Calculated properties

DFT-r2SCAN gives an In atom (bonded to 5 O; 3.76 Å from the defect) at interstitial H (charge -1; as H on metal; nearest metals Ga at 1.5 Å, Ga at 2.5 Å, Zn at 2.8 Å, Ga at 3.3 Å and Ga at 3.4 Å) in amorphous InGaZnO4 of low density (5.53 g/cm³) (remark: such values missed their lab check, which had only other elements; a learned potential made the glass; usually not the lowest form at this charge; includes a lasting rearrangement of the glass) a C_Q(¹¹⁵In) of 166 MHz and an electric-field-gradient (EFG) asymmetry η of 0.76.
r²SCAN+rVV10 predicts that GeH₄ adsorbed on 4H-SiC(0001) with monolayer OH termination of the top Si atoms (molecular adsorbate, areal density 1.02 nm⁻²) (remark: an idealized termination) has a shortest adsorbate-surface Ge(ads)···O(surf) contact (non-bonded) of 3.26 angstrom and a largest Ge-H bond length change upon adsorption of 0.003 angstrom.
DFT-r2SCAN gives a Zn atom (neighbours O at 1.98, 2.02 and 2.05 Å; H at 1.89 Å; nearest metal Zn at 2.82 Å; 1.89 Å from the defect) at an O vacancy holding two H (charge +1; as two H on metals; the missing O was bonded to 4 Zn; nearest metals Zn at 1.8 Å, Zn at 1.9 Å, Zn at 1.9 Å, Zn at 2.1 Å and Ga at 3.5 Å) in amorphous In-Ga-Zn oxide (In:Ga:Zn = 5:1:6) (remark: a learned potential made the glass; the structure isn't a minimum in HSE06; this form is never the stable one in HSE06) an integrated s spin density within the atom's PAW sphere of -0.002 electrons, a p-orbital spin population in the atom's PAW sphere of 0.009 electrons and a spin-up minus spin-down d occupation in the atom's PAW sphere of 0.018 electrons.
transition-state theory on HSE06-D3(BJ)//r²SCAN+rVV10 gives the reaction Si-H* + HfCl4 → Si-HfCl3* + HCl on β-Si3N4(0001) with 6.0 Si-H and 6.0 NH per nm² (1.50 nm² cell, gas at 10 Pa) (remark: r2SCAN+rVV10 missed its lab check on sticking probabilities; with estimated vibrations) a log10 of the rate constant from the adsorbed state in s⁻¹ at 250 °C of -9.9.
r²SCAN+rVV10 predicts that the reaction O-SiHMe2* + H → O-SiMe2* + H2 (hydrogen abstraction by a radical; following O-H* + SiH2Me2 → O-SiHMe2* + H2; the grafted Si is bonded to one O of the surface) on (101) face of α-cristobalite (SiO₂) bearing 4.9 single silanols (≡Si–OH) per square nanometre (1.63 nm² supercell) has a ZPE contribution to ΔE_rxn (separated products relative to separated reactants) of 0.01 eV.
one-shot HSE06 on r²SCAN+rVV10 orbitals and geometries gives a freestanding ZrO₂ membrane with (001) faces and 6 cation layers, derived from the tetragonal P42/nmc polymorph (top and bottom surfaces each with 1 × (3 O removed, 2 N put in their place) per 26 Å² in-plane cell, indices in the 3.6 × 3.6 × 5.2 Å basis) (remark: not checked against measurements; it may have no barrier to the lower form; only metastable; the k-mesh can miss a band edge) a mean IE of the two faces of 5.54 eV, an Eea averaged over the two sides of 2.52 eV and a computed electronic band gap (counting any surface states) of 3.0 eV.
DFT-PBEsol gives Mn at the (11-23)[1-100] symmetric tilt grain boundary in hcp Ru (substituting for Ru, 3.63 solute atoms per nm²) a magnetic moment of the Mn solute of 3.02 Bohr magnetons.
r²SCAN+rVV10 gives HNMe2 adsorbed on Si0.5Ge0.5(100)-(2×1), with one Cl on each dimer atom (molecular adsorbate, areal density 0.82 nm⁻²) (remark: not checked against measurements; one random arrangement of the alloy; a bond of the surface opens) a binding energy to the surface (negative if bound) of -0.59 eV.
DFT-r2SCAN predicts that sigma-5 (210)[001] symmetric tilt grain boundary in fcc Rh with Mo impurity (most compressed Rh substitutional site, solute coverage 1/0.81 nm⁻²) (remark: this method missed its lab check) has an impurity segregation energy with respect to the substitutional position in bulk Rh (negative = attractive) of -0.06 eV.
RPBE//rev-vdW-DF2 gives iodine transfer from adsorbed Al(N(CH₃)₂)I to the Al-terminated Al₃Ti(110) surface leaving adsorbed Al(N(CH₃)₂) (remark: this method puts whole depositions too far uphill) a ΔE of reaction with adsorbates at infinite separation of 0.76 eV.
transition-state theory on rev-vdW-DF2//r²SCAN+rVV10 predicts that the reaction O-H* + HfCp2Me2 → O-Hf(C5H5)Me2* + CpH (HfCp2Me2 = bis(cyclopentadienyl)dimethylhafnium) at a full inhibitor layer of aniline (bound by aniline + OH* → C6H6N* + H2O; 4.2 per nm²) on a-HfO₂ (6.7 OH/nm²) (1.19 nm² supercell, gas pressure 10 Pa) (remark: not checked against measurements; from a constrained structure, not a true saddle; one patch of a glass that a learned potential made; with estimated vibrations) has a log10 of the rate constant from the adsorbed state in s⁻¹ at 250 °C of -47.3.
r²SCAN ΔSCF on HSE06 geometries predicts that an O atom (bonded to 1 Si at 1.60 Å and 1 Hf at 1.94 Å with an angle of 142°; 3.3 Å from the defect's centre; 1.3 Å into the amorphous SiO2 from the SiO2/HfO2 interface nearest the channel's lower face) at interstitial H (charge -1; 2.3 Å into the amorphous SiO2 from the SiO2/HfO2 interface nearest the channel's lower face) in a stack of film of HfO₂ on SiO₂-covered Si(110) (remark: atoms' shifts narrowly missed their lab check; one small model of the interface; a bond of the stack has broken) has a ΔEB(O 1s) relative to the same atom in the defect-free system of -0.14 eV.